First-principles data

Compound  Symmetry  Method  Remark  Pugh's ductility index (B/G)  Longitudinal acoustic velocity [km/s]  Transverse sound velocity [km/s]  vm [km/s]  Debye characteristic temperature [K]  Minimum lattice thermal conductivity κ_min [W m⁻¹ K⁻¹]
MgHfZr  P4/nmm  r2SCAN meta-GGA  metallic, and in good metals electrons carry most of the heat  1.90  4.12  2.29  2.55  269  0.61
Ag6S2F3  P-1  r2SCAN meta-GGA  metallic, and in good metals electrons carry most of the heat  5.79  3.12  1.17  1.33  153  0.46
Mn8VNb3  P1  r2SCAN meta-GGA  metallic, and in good metals electrons carry most of the heat  1.14  5.48  3.49  3.83  468  1.2
CaYIn4O8  R3m  r2SCAN meta-GGA  metallic, and in good metals electrons carry most of the heat  3.24  5.67  2.65  2.98  363  1.0
PdMgCa2Sr  P4/mmm  r2SCAN meta-GGA  metallic, and in good metals electrons carry most of the heat  1.90  4.10  2.28  2.54  234  0.46
AuPd4Sb  C2/m  r2SCAN meta-GGA  metallic, and in good metals electrons carry most of the heat  5.10  4.02  1.59  1.80  211  0.63
Sc4Ir3Pd  P4/mmm  r2SCAN meta-GGA  metallic, and in good metals electrons carry most of the heat  3.39  4.65  2.14  2.41  280  0.76
WRu2Ba4O12  R3m  r2SCAN meta-GGA  -  1.89  5.23  2.91  3.25  403  1.1
V5La4Si4O22  P-1  r2SCAN+U  -  2.10  7.25  3.91  4.37  569  1.6
Mo5AlMg3NaO20  P-1  r2SCAN meta-GGA  -  2.01  5.54  3.03  3.38  421  1.1
RhFeCoS4  P4122  r2SCAN meta-GGA  -  1.97  5.47  3.01  3.36  389  0.97
Na2Fe(SO4)2·4H2O  P21/c  r2SCAN+U  -  1.78  5.15  2.92  3.25  450  1.3
Au2Ni3Ba  P6/mmm  r2SCAN meta-GGA  metallic, and in good metals electrons carry most of the heat  2.25  3.84  2.03  2.27  258  0.64
Mo2La4O11  P42/n  r2SCAN+U  -  2.26  5.76  3.04  3.40  418  1.1
Sn4AuPd2  R-3m  r2SCAN meta-GGA  metallic, and in good metals electrons carry most of the heat  3.48  3.68  1.68  1.89  201  0.50
SnAlCa  P63/mmc  r2SCAN meta-GGA  metallic, and in good metals electrons carry most of the heat  1.40  4.81  2.91  3.21  323  0.67
V3Ag2TeS6  Pm  r2SCAN meta-GGA  metallic, and in good metals electrons carry most of the heat  1.61  4.78  2.79  3.09  351  0.84
CrRh7  Fm-3m  r2SCAN meta-GGA  metallic, and in good metals electrons carry most of the heat  1.67  6.29  3.63  4.03  502  1.3
BiAgBa2  Fm-3m  r2SCAN+rVV10  -  1.73  2.86  1.63  1.82  163  0.31
TaY2La3N6  C2/m  r2SCAN meta-GGA  metallic, and in good metals electrons carry most of the heat  1.63  6.27  3.64  4.04  485  1.2
Au4MnZr  P4/mmm  r2SCAN meta-GGA  metallic, and in good metals electrons carry most of the heat  3.57  3.69  1.67  1.88  214  0.57
FeLiP  P4/nmm  r2SCAN meta-GGA  -  1.17  5.46  3.45  3.80  469  1.2
IrEu2LiO6  P21/c  r2SCAN meta-GGA  -  2.04  4.72  2.57  2.87  376  1.1
AlMn4Zr5  Pmmm  r2SCAN meta-GGA  metallic, and in good metals electrons carry most of the heat  1.72  5.10  2.92  3.24  363  0.86